First-principles data

SnWSe5 (P1) by r²SCAN+rVV10 => volume 24.9 A^3/atom
tetragonal Zr2CdO2 (I4/mmm), (107)-oriented surface by r²SCAN => γ_surf 1.20 J/m²
cubic CsSi (P-43n) by r²SCAN => mass density 3.39 g cm⁻³, E_hull (compound itself excluded from the hull) -166 meV/atom, cohesive energy E_c 2.84 eV per atom
tetragonal Al2Cu2Pt (I-42d) by r²SCAN+rVV10 => formation enthalpy -0.07 eV per atom
PbMnZrO5 (P42/nmc) by r²SCAN+U+rVV10 => volume 12.0 A^3/atom
orthorhombic AgTaBa (Pmma) by r²SCAN => formation enthalpy -0.09 eV per atom
orthorhombic Sc4BN5 (Cmcm) by r²SCAN => formation enthalpy -1.77 eV per atom
monoclinic Hf2ScNa5S8 (C2/m) by HSE => mass density 3.92 g cm⁻³, E_hull (compound itself excluded from the hull) 42 meV/atom
Ni5AlP (P4/mmm) by r²SCAN => K_0 206 GPa
triclinic Ga4O3 (P1) by r²SCAN => calculated electronic band gap 0.00 eV
hexagonal NiSe (P63/mmc) by r²SCAN+rVV10 => shear elastic modulus 44 GPa, Young's modulus of elasticity 115 GPa
monoclinic Co2La2S5 (P21/c) by r²SCAN+rVV10 => volume 20.3 A^3/atom
Ag3RhHfO5 (P-31m) by r²SCAN => net magnetization 0.00 μ_B/atom
orthorhombic Mn2Nb4Ge (Cmmm) by r²SCAN => formation enthalpy -0.22 eV per atom
trigonal Co9MnHf6Si2 (P-3m1) by a learned potential, on a structure that the potential relaxed and DFT didn't => mean atomic volume of the structure optimised with a machine-learned potential and not with DFT 13.66 A^3/atom, formation energy from a machine-learning potential on its own relaxed structure without DFT relaxation -0.521 eV per atom, ΔE_MLIP vs. competing phases (MLIP-relaxed, not DFT-relaxed) 6 meV/atom
cubic Tc2La2O7 (Fd-3m) by r²SCAN => shear elastic modulus 87 GPa, Young's modulus of elasticity 226 GPa